DFT results

Crystal; Symmetry; Case; Functional; Remark; Result
ThCr2Si2-type BaRu2As2; I4/mmm; (101) surface, 11.8 Å film; PBEsol; -; WF 4.3 eV
Mg2Y3Au3Zn; Amm2; (010) surface, 19.5 Å film; r2SCAN; -; E_surf 1.4 J m-2
RbZnInAs2(100) surface; C2/m; 6.7 Å thick film; PBEsol; -; ionisation energy 3.5 eV
Sn2MnTe4(100) surface; C2/m; 20.3 Å thick film; r2SCAN; -; calculated bandgap energy 0.0 eV
Y6BiSe5; C2/m; -; LDA; doubtful: it includes the strain energy of another functional's geometry; heat of formation -1.7 eV per atom
caesium tribromide(11-20) surface; R-3m; 16.0 Å thick film; HSE06; -; calculated bandgap energy 3.1 eV
CoPtNi2Si5; P3m1; point defect Ge_{Si} (site 5 of 5), sublattice concentration 1/20; PBEsol; -; DOS near EF (about ±0.4 eV) 0.389 states/eV per atom
L11 PtCu; R-3m; Au substituting for Pt, 1 in 16; HSE06; -; DOS near EF (about ±0.4 eV) 0.339 states/eV per atom
CoAsO4; C2/m; -; TASK; -; CBM effective mass 1.21 m0
MgCd2SSe2; Cmc21; -; PBEsol; -; lowest ω_opt(Γ) (< 0 if imaginary) 39.18 cm^-1
InAl3N4; Pm; point defect v_{N}^{×} (site 3 of 8), 32 atoms per supercell; PBEsol; doubtful: the moment doesn't fit the electron count, so bands are partly filled on this k-mesh; "net μ_spin per cell 0.710 μ_B; maximum spin magnetic moment on a single atom 0.051 μ_B"
PuNiC2(010) surface; Amm2; 6.8 Å thick film; PET-OMat-S (machine-learned potential); -; E_surf 1.9 J m-2